* rearranged amorphous InGaZnO4 with OH, then modified by replacing OH with Br (3.4 per nm²), recoil ejection of Zn from the surface, Zn kicked along the outward surface normal with 13.34 eV, bonded by 3 Zn-O and 1 Zn-Br bonds, 1.80 Å beneath the topmost atom, 1.16 nm² supercell, T = 0 K, single trajectory: r²SCAN molecular dynamics (remark: a learned potential made the glass) outward z-displacement of Zn at time 73.02 fs 3.53 Å, outward z-displacement of Zn at time 89.52 fs 4.04 Å, outward z-displacement of Zn at time 109.02 fs 4.53 Å, outward z-displacement of Zn at time 136.02 fs 5.02 Å, outward z-displacement of Zn at time 175.02 fs 5.52 Å, outward z-displacement of Zn at time 235.02 fs 6.01 Å